Computed values

Task: estimate the r2SCAN meta-GGA result for AlRhF6 (space group R-3) (+3% uniaxial strain along [1-100]).
Answer: lattice constant c 12.96 Å, density 4.460 g/cm³, mean distance to the nearest neighbour 1.830 Å, shortest distance from F to its first shell of neighbours 1.804 Å, longest distance from F to its first shell of neighbours 1.985 Å and mean transverse strain -0.424 %

Task: estimate the PBEsol+DMFT result for Zr$_2$ScFe$_3$Pt$_6$ (space group #12).
Answer: largest lasting moment of a d shell in the paramagnet 2.274 μB and largest instantaneous moment of a d shell 2.563 μB